DFT results

Formula  Symmetry  System  Method  Result
bismuth phosphide (BiP)  #160  -  r2SCAN+rVV10  volumetric mass density 7.81 g/cm^3; decomposition energy (negative if stable) 62 meV atom⁻¹; crystal binding energy relative to isolated atoms 2.99 eV/atom
Mn3TaO8  #12  -  HSE06  largest site-resolved magnetic moment 3.29 Bohr magnetons; net magnetization 0.00 T; energy of the lowest non-ferromagnetic order relative to the ferromagnetic state -4 meV per magnetic atom
HgAs4  #19  temperature: 300  r2SCAN  highest principal lattice thermal conductivity (LTC) at room temperature from an r2SCAN phonon BTE calculation 0.75 W m⁻¹ K⁻¹; r2SCAN-BTE orientationally averaged lattice thermal conductivity at room temperature in the isotopically pure limit 0.65 W m⁻¹ K⁻¹; r2SCAN BTE 4ph share of heat-carrying phonon scattering at room temperature 24.5 %; phonon mean free path at 50% cumulative lattice thermal conductivity at room temperature (BTE, r2SCAN) 37.0 nm; lattice thermal conductivity κa at room temperature from r2SCAN BTE calculations 0.57 W m⁻¹ K⁻¹; lattice thermal conductivity along the b axis at room temperature (BTE, r2SCAN) 0.75 W m⁻¹ K⁻¹
YNbB4  #191  -  r2SCAN  mean atomic volume 10 Å³ per atom
tungsten oxytetrachloride (WOCl4)  #79  -  HSE06  computed minimum direct energy gap 2.99 eV
thallium monoselenide (TlSe)  #225  -  r2SCAN, from the Fermi surface  ⟨ħω_p⟩ 6.13 eV
K2NaAgAl4S8  P212121  (011) surface  r2SCAN+rVV10  E_surf 0.7 J m⁻²
NaNO  #14  -  the Bethe-Salpeter equation (on r2SCAN's bands)  Eb^BSE (lowest singlet exciton) 3.177 eV; energy of the lowest singlet exciton relative to the lowest triplet 1124.2 meV; lowest bright exciton oscillator strength for optimally polarised light 0.5 per nm³; total oscillator strength of the first bright excitonic transition 0.15 per nm³; offset above S1 of the lowest singlet exciton that is not optically dark 240 meV; energy offset ΔE of the lowest optically bright exciton from the lowest singlet state 240 meV